Calculations on B2O4Sr in Pbcn, #60 with DFT (r2SCAN) yield a vibrational free energy (50 K) of 107 meV/atom, a vibrational free energy (100 K) of 105 meV/atom, a vibrational free energy (200 K) of 97 meV/atom, a vibrational free energy (298 K) of 82 meV/atom, a vibrational free energy (600 K) of 10 meV/atom and a vibrational free energy (1000 K) of -136 meV/atom.

With r2SCAN + SOC, we obtain for ScPSe4 in P-1 (remark: The undoped crystal's own electrons and holes change the coefficient by 10 μV/K or more up to 10¹⁸ per cm³ at 900 K, and the second set's often at heavier doping and lower temperature too. Those values hang on the gap, and on giving electrons and holes the same relaxation time. r2SCAN usually makes a gap too narrow. HSE06 gives these bands a gap of 1.72 eV) a undoped Seebeck coefficient (best conducting, 600 K) of 1 μV/K, a undoped Seebeck coefficient (best conducting, 900 K) of -60 μV/K, a undoped Seebeck coefficient (second, 600 K) of -897 μV/K, a undoped Seebeck coefficient (second, 900 K) of -608 μV/K, a undoped Seebeck coefficient (third, 600 K) of 338 μV/K and a undoped Seebeck coefficient (third, 900 K) of 281 μV/K.

Calculations on Nb4Co2C in Fd-3m with DFT (r2SCAN) yield a highest phonon frequency of 654 cm-1, a mean phonon frequency of 242 cm-1, a Debye temperature of the mean phonon frequency of 463 K, a widest phonon gap of 293 cm-1, a zero point energy of 44.9 meV/atom and an isochoric specific heat at 298 K of 0.304 J/(g K).

With r2SCAN + SOC, we obtain for p-type conduction in Se4Te in Cc, #9 (remark: The undoped crystal's own electrons and holes change the coefficient by 10 μV/K or more up to 10¹⁸ per cm³ at 600 K and up to 10¹⁹ at 900 K, and the second set's often at heavier doping and lower temperature too. Those values hang on the gap, and on giving electrons and holes the same relaxation time. r2SCAN usually makes a gap too narrow. HSE06 gives these bands a gap of 1.09 eV) a highest power factor over relaxation time (300 K) of 9.9 ×10¹⁰ W/(m K² s), a highest power factor over relaxation time (600 K) of 18 ×10¹⁰ W/(m K² s) and a highest power factor over relaxation time (900 K) of 24 ×10¹⁰ W/(m K² s).

With DFT (r2SCAN), we obtain for ClOSm in P4/nmm, #129 (temperature: 300 K) a lattice thermal conductivity within one 100 nm grain (a) of 6.3 W/(m K), a lattice thermal conductivity within one 100 nm grain (b) of 6.3 W/(m K) and a lattice thermal conductivity within one 100 nm grain (c) of 1.4 W/(m K).

Calculations on BaSrTa2O7 in Immm with DFT (r2SCAN) yield a highest polar longitudinal frequency of 865 cm-1.

With DFT (r2SCAN), we obtain for layered perovskite Ca2Nb2O7 in P2_1, #4 a mean phonon frequency (Ca) of 203 cm-1, a mean phonon frequency (Nb) of 256 cm-1 and a mean phonon frequency (O) of 424 cm-1.

Calculations on CdRbTbTe3 in Cmcm, #63 with r2SCAN and r2SCAN+rVV10 yield an electronic permittivity of 6.23, an ionic permittivity of 6.06, a refractive index of 2.50, a birefringence of 0.408, a reflectance below the gap of 0.183 and an electronic polarisability of 32.0 Å³ per formula unit.

With r2SCAN and r2SCAN+rVV10, we obtain for Sr2ZnSb2 in Cmc21 (remark: signs depend on the cell's orientation) an ions' part of the Pockels coefficient (r33) of -1.27 pm/V, an ions' part of the Pockels coefficient (r42) of -0.52 pm/V, an ions' part of the Pockels coefficient (r13) of 0.16 pm/V, an ions' part of the Pockels coefficient (r51) of 0.05 pm/V and an ions' part of the Pockels coefficient (r23) of 0.43 pm/V.

Calculations on CuRbS4Sm2 in Cmcm, #63 with DFT (r2SCAN) yield a mean longitudinal polar phonon of 32 meV.

With r2SCAN and r2SCAN+rVV10, we obtain for C4H6DyFO6 in C2/m, #12 (remark: has imaginary modes) an electronic permittivity of 2.59, a refractive index of 1.61, a birefringence of 0.175, a reflectance below the gap of 0.055, an electronic polarisability of 13.9 Å³ per formula unit and a highest polar longitudinal frequency of 3545 cm-1.

With DFT (r2SCAN), we obtain for LaBiO2Se in P21/m (at 600 K) a lattice thermal conductivity of 1.6 W/(m K), an isotopically pure lattice thermal conductivity of 1.6 W/(m K), a lattice thermal conductivity in 100 nm grains of 1.4 W/(m K), a lattice thermal diffusivity of 0.83 mm²/s, an isochoric heat capacity of 1.90 MJ/(m³ K) and a heat capacity weighted anharmonic linewidth percent of frequency of 7.4.